Simulation summary

formula; symmetry; system; theory; remark; surface formation energy [J/m^2]; lab value
LiRuGa2; Fm-3m; (110) surface, 4.3 Å film; optB88-vdW; doubtful: it includes the strain energy of another functional's geometry; 1.00; -
silver; -; (111) face, thickness t = 18.7 Å; EAM (force field); -; 0.62; Ag (Fm-3m): mean surface energy = 1.14 J/m²
C40 NbSi2; P6222; (0001) surface, 8.8 Å film; GGA-PBE; -; 2.25; -
orthorhombic NiPdGe₂; #31; (100) face, thickness t = 3.5 Å; r²SCAN; -; 1.15; -